DFT results

Compound	Space group	Case	Method	Remark	Result
Nb	Im-3m	free-standing [110] nanowire (d = 1.09 nm), 24 atoms per repeat	RPBE on rescaled r2SCAN geometries	functionals differ widely on its moments	largest local magnetic moment on any atom 0.00 μB
m-HfO2 (-101) slab in vacuum (P21/c, 8 cation layers)	-	at -3% biaxial strain, bare	one-shot HSE06 on r2SCAN+rVV10 orbitals and geometries	not checked against measurements; the k-mesh can miss a band edge	ionisation potential averaged over the two faces 7.40 eV; electron affinity averaged over both surfaces 1.80 eV; calculated band gap (counting any surface states) 5.6 eV
clean α-Al2O3(0001) slab	-	N atom (in C9H24HfN3; bonded to 2 C and Hf, and to Al of the surface; one of 2 alike) of the adsorbed product of the step Hf(NEtMe)4 → Hf(NEtMe)3* + NEtMe*, coverage 0.73 per nm²	r2SCAN+rVV10	the product may have lower forms	bond length d(N-C) 1.49 angstrom; bond length d(N-Hf) 2.29 angstrom; length of the N-Al bond to the substrate 1.93 angstrom; z − z(top heavy atom of the adsorbate-free surface) 2.2 angstrom
clean Ru(0001)	-	surface Ru atom (bonded to 9 Ru, and to C of the adsorbate; 0.1 Å above the adsorbate-free surface's top heavy atom; one of 3 alike) beside intact adsorbed CF, coverage 0.99 per nm²	PBEsol ΔSCF on r2SCAN+rVV10 geometries	its lab check passed, but had no case like this	Ru 3d5/2 core-electron binding energy (CEBE) from E_F on a scale anchored to one measured line 279.73 eV; XPS chemical shift of Ru 3d5/2 from the substrate component -0.26 eV
AlSb	-	Si_Al, in the growth that favours it most, with chemical potentials relative to the elements of 0 eV for Si and -0.48 eV for Al	r2SCAN+rVV10 with HSE06 band edges	not checked against measurements	formation energy at the VBM for charge state +1 -0.01 eV; formation energy at the VBM for charge state -1 3.03 eV; formation energy at the VBM for charge state -2 5.18 eV
a-InGaZnO (In:Ga:Zn = 5:1:6)	-	O atom (bonded to 1 In, 1 Ga and 2 Zn at 1.80 to 2.15 Å), defect-free, quenched sample 2	HSE06 on r2SCAN geometries	such values missed their lab check; a learned potential made the glass	¹⁷O quadrupole coupling C_Q (eQV_zz/h) 2.67 MHz
α-quartz SiO2	P3221	Cu on Si's site, charge 0, spin 3/2, about C2 symmetry, nucleus: Cu with 4 O at 1.78 to 1.79 Å, part of the defect and with the most spin	PBEsol on HSE06 geometries	not checked against measurements	e²Qq/h for ⁶³Cu 3.80 MHz
B27-TiB	-	-	optB88-vdW//rev-vdW-DF2	not checked against measurements	enthalpy of formation at 298 K (harmonic approximation) -0.838 eV per atom
an extra La atom in amorphous LaAlO3	-	Fermi level at mid-gap	PBEsol on r2SCAN geometries	not checked against measurements; a learned potential made the glass	ground-state charge state 3 e
gas-phase dissociative electron attachment e⁻ + Ta(OMe)3 → Ta(OMe)2⁻ + OCH3	-	-	ωB97M-V//ωB97X-D3(BJ)	not checked against measurements; a ground state's spin is unsure	thermochemical threshold at 0 K 4.40 eV
fifth transition state in the aqueous cleavage of the Si-O bond of Si(OSi(OH)3)F2-OSi(OH)3 (a cluster model of SiO2) by F⁻	-	3 further explicit waters, etchant at 1 mol/L, associative path; at this point: Si-O breaks	ωB97M-V/SMD//B3LYP-D4	-	Si–O(leaving group) Wiberg bond index 0.17; IAO partial charge of the central Si 1.96 e; IAO charge on the leaving O -0.88 e
reaction Co(tmeda)Cl2(g) + 3 SiH3CH3(g) → CoSi2(s) + tmeda(g) + SiCl2(g) + 3/2 C2H4(g) + 6 H2(g)	-	tmeda: tetramethylethylenediamine	RPBE//rev-vdW-DF2	this method missed its lab check, putting depositions too far uphill	electronic energy of reaction 1.83 eV; Gibbs free energy change at 200 °C for gaseous reactants and products each at 1 bar -1.77 eV; Gibbs free energy change at 300 °C for gaseous reactants and products each at 1 bar -2.39 eV; Gibbs free energy change at 400 °C for gaseous reactants and products each at 1 bar -3.03 eV
decomposition of surface-bound CHNH2 to surface-bound NH2 and CH on silicon-terminated C54-TiSi2(111)	-	-	RPBE//rev-vdW-DF2	not checked against measurements	energy change of the surface reaction, each species adsorbed on its own -0.79 eV
gaseous Ru(CO)3(OH2)	-	name: aquatricarbonylruthenium	binary-encounter-Bethe (BEB) theory on Hartree-Fock orbitals with an ωB97M-V threshold	not checked against measurements; Hartree-Fock's electronic state may differ from DFT's	σ_max (total electron-impact ionization) 16.3 Å²; electron kinetic energy at the ionisation cross-section peak (E_peak) 88 eV
CH3 on the Al/Ni-terminated (110) surface of NiAl at an initial CO coverage of 8.5 nm⁻²	-	0.94 nm² cell	rev-vdW-DF2	this method missed its lab check on clean surfaces	adsorption energy, with more negative values meaning stronger binding -1.42 eV; adsorption energy relative to that on the clean surface (positive = destabilized) 0.27 eV
4H-SiC(0001) with a monolayer of OH (one on each top Si site)	-	O atom (bonded to O of the surface; accepting 2 H bonds from O) of adsorbed atomic O, coverage 1.02 per nm²	HSE06 ΔSCF on r2SCAN+rVV10 geometries	not checked against measurements; an idealized termination; at best metastable, as a reacted form is lower; less sure, as electrons probably drifted into a level that the hole pulls down	O 1s core-level shift with respect to O bound to 2 H atoms in gaseous H2O -3.34 eV